Simulation summary

Task: estimate the WC result for CdAg2AuSc4 (R-3m) (ε_[0001] = +3%, uniaxial).
Answer: density of states within about 0.2 eV of the Fermi level 0.907 states/eV per atom

Q: What does r2SCAN give for IrCa2O4 (I4/mmm) (lattice fixed to that of Sr2IrO4)?
A: The density of states within about 0.2 eV of the Fermi level is 0.545 states/eV per atom.

Task: estimate the HSE06 result for Co5Y2P2 (P4/mmm) (remark: doubtful: it relaxed to a cell whose proportions differ from the given one's by over 8%).
Answer: density of states within about 0.2 eV of the Fermi level 0.185 states/eV per atom, spin polarisation near the Fermi level 7.30 % and largest spin moment on one atom 2.069 μB

Task: estimate the v2-sregTM result for PdPtNi6 (Fm-3m).
Answer: density of states within about 0.2 eV of the Fermi level 1.234 states/eV per atom, spin polarisation near the Fermi level -75.07 % and largest spin moment on one atom 0.711 μB

Task: estimate the HSE06 result for Co2BaGe (P63/mmc) (external pressure of 3 GPa).
Answer: density of states within about 0.2 eV of the Fermi level 0.256 states/eV per atom, spin polarisation near the Fermi level -25.87 % and largest spin moment on one atom 1.917 μB

Q: What does PBEsol give for Au5Os4 (I4/mmm)?
A: The density of states within about 0.2 eV of the Fermi level is 0.819 states/eV per atom, the shear modulus (Hill average) is 81.99 GPa, the Young's modulus (Hill average) is 221.0 GPa, the elastic constant C11 is 306.6 GPa, the elastic constant C12 is 185.6 GPa and the elastic constant C13 is 207.6 GPa.

Task: estimate the LDA result for CdCoRhTi (F-43m).
Answer: density of states within about 0.2 eV of the Fermi level 0.324 states/eV per atom and mean Fermi velocity 3.262 10⁵ m/s

Q: What does PBEsol give for FePt4Zn (P4/mmm) (-3% biaxial strain in the (001) plane)?
A: The density of states within about 0.2 eV of the Fermi level is 0.616 states/eV per atom, the spin polarisation near the Fermi level is -12.02 %, the largest spin moment on one atom is 2.873 μB, the orbital moment of the most magnetic element is 0.065 μB, the energy relative to the unstrained cell is 28.34 meV/atom and the mean in-plane stress, positive in tension is -11.48 GPa.

Q: What does MS-B86bl give for TiScCaBaO6 (F-43m) (lattice fixed to that of BaSrScTiO6)?
A: The density of states within about 0.2 eV of the Fermi level is 0.572 states/eV per atom.

Q: What does WC give for PtRu3 (Imm2) (strained +3% in shear between [100] and [010])?
A: The density of states within about 0.2 eV of the Fermi level is 1.087 states/eV per atom and the mean Fermi velocity is 3.803 10⁵ m/s.

Task: estimate the r2SCAN result for Ni2Co7 (Immm) (+2% biaxial strain in the (100) plane).
Answer: density of states within about 0.2 eV of the Fermi level 0.829 states/eV per atom, spin polarisation near the Fermi level -67.01 %, largest spin moment on one atom 2.005 μB, energy relative to the unstrained cell 11.52 meV/atom and mean in-plane stress, positive in tension 8.239 GPa

Q: What does PBEsol+SOC give for Ga3Pd2Gd (P6/mmm)?
A: The density of states within about 0.2 eV of the Fermi level is 0.418 states/eV per atom, the largest spin moment on one atom is 6.753 μB and the largest orbital moment on one atom, in size is 0.056 μB.

Q: What does LDA give for YP (Cmcm)?
A: The density of states within about 0.2 eV of the Fermi level is 0.125 states/eV per atom.

Q: What does PBEsol give for HfAl2CdO6 (P-6m2) (lattice fixed to that of CdGa2HfO6)?
A: The density of states within about 0.2 eV of the Fermi level is 0.098 states/eV per atom.

Q: What does r2SCAN give for Ti2Zr2CN3 (R3m) (ε_[0001] = -1.2%, uniaxial)?
A: The density of states within about 0.2 eV of the Fermi level is 0.342 states/eV per atom, the energy relative to the unstrained cell is 2.060 meV/atom and the uniaxial stress, positive in tension is -4.768 GPa.

Task: estimate the r2SCAN result for Mg2NiGaO6 (R3) (on the lattice of Mg2PtGaO6) (remark: doubtful: the average over energy may be far from the value at the Fermi level itself, and can even change the other way).
Answer: density of states within about 0.2 eV of the Fermi level 0.547 states/eV per atom

Task: estimate the r2SCAN result for PbHgAg2S2Te2 (C2) ([010] axis strained by +2%, remaining dimensions unchanged).
Answer: density of states within about 0.2 eV of the Fermi level 0.185 states/eV per atom, energy relative to the unstrained cell 1.836 meV/atom and uniaxial stress, positive in tension 1.002 GPa

Task: estimate the revTPSS result for Ga2Pd4Mg3 (P-3m1).
Answer: density of states within about 0.2 eV of the Fermi level 0.367 states/eV per atom

Task: estimate the r2SCAN+rVV10 result for Ti2ZrSeTe5 (P3m1).
Answer: density of states within about 0.2 eV of the Fermi level 0.387 states/eV per atom

Q: What does HSE06 give for FeHf2Si2 (Immm)?
A: The density of states within about 0.2 eV of the Fermi level is 0.483 states/eV per atom.

Task: estimate the PBEsol result for Al2Co3 (R-3m) (ε_[0001] = -1.6%, uniaxial).
Answer: density of states within about 0.2 eV of the Fermi level 1.100 states/eV per atom, spin polarisation near the Fermi level -66.72 %, largest spin moment on one atom 0.869 μB, energy relative to the unstrained cell 2.835 meV/atom and uniaxial stress, positive in tension -4.522 GPa

Task: estimate the r2SCAN result for Ti5WCo4 (P4/mmm).
Answer: density of states within about 0.2 eV of the Fermi level 0.970 states/eV per atom

Q: What does PBEsol give for Re2V2C3 (C2/m)?
A: The density of states within about 0.2 eV of the Fermi level is 0.515 states/eV per atom.

Task: estimate the SG4 result for Al2Au5Ca2 (P4/mmm) (under biaxial strain of +1% in the (100) plane) (remark: doubtful).
Answer: density of states within about 0.2 eV of the Fermi level 0.405 states/eV per atom

Q: What does MS-PBEl give for PtCu5TaTi (Pmm2) (under biaxial strain of -1.2% in the (001) plane)?
A: The density of states within about 0.2 eV of the Fermi level is 0.654 states/eV per atom.

Task: estimate the r2SCAN result for Pb2ZnFeO6 (R3) (lattice fixed to that of FeZnSn2O6).
Answer: density of states within about 0.2 eV of the Fermi level 0.216 states/eV per atom, spin polarisation near the Fermi level 96.16 % and largest spin moment on one atom 3.292 μB

Task: estimate the v2-sregTM result for NiAg4Al5 (P3m1).
Answer: density of states within about 0.2 eV of the Fermi level 0.365 states/eV per atom

Task: estimate the LAK result for Zn3Pd5 (Cmmm) (under biaxial strain of +3% in the (010) plane).
Answer: density of states within about 0.2 eV of the Fermi level 0.315 states/eV per atom

Q: What does WC give for AlTaTi2 (P4/mmm)?
A: The density of states within about 0.2 eV of the Fermi level is 1.038 states/eV per atom and the mean Fermi velocity is 3.374 10⁵ m/s.

Q: What does SCAN give for Zr3SSe3Te2 (P3m1) (-1.2% biaxial strain in the (0001) plane)?
A: The density of states within about 0.2 eV of the Fermi level is 0.222 states/eV per atom.

Task: estimate the rev-vdW-DF2 result for AlCuAgPt (Pmmm) (strained +2.25% in shear between [010] and [100]).
Answer: density of states within about 0.2 eV of the Fermi level 0.376 states/eV per atom, mean Fermi velocity 7.048 10⁵ m/s, energy relative to the unstrained cell 2.105 meV/atom and shear stress 2.023 GPa

Q: What does PBEsol+SOC give for NiZrGe (P4/nmm)?
A: The density of states within about 0.2 eV of the Fermi level is 0.536 states/eV per atom.